DFT results

## GaP in F-43m, recoiling P atom, bonded to 4 Ga, 144-atom cell at 0 K, kicked along [0.75 0.4 1], 54° from pointing at a bonded neighbour, on a line that passes 1.3 Å from the P atom 3.6 Å ahead, one trajectory after a recoil of 14.3 eV
r2SCAN molecular dynamics results
number of surviving Ga vacancies: 0.00
number of surviving P vacancies: 0.00
number of displaced atoms remaining (interstitial, off-site or antisite): 2
number of replacement atoms (excluding antisites): 0.00
final PKA displacement: 1.4 angstrom